amorphous form of In₂O₃, In atom (bonded to 5 O and 1 H; to 6 O without the defect; 1.91 Å from the defect) at an O vacancy holding one H (charge +1; as H on metal; the missing O was bonded to 3 In; nearest metals In at 1.9 Å, In at 2.0 Å, In at 2.9 Å, In at 3.6 Å and In at 3.7 Å) by HSE06 on r2SCAN geometries (remark: such values missed their lab check, which had only other elements; a learned potential made the glass) -> C_Q(¹¹⁵In) 156 MHz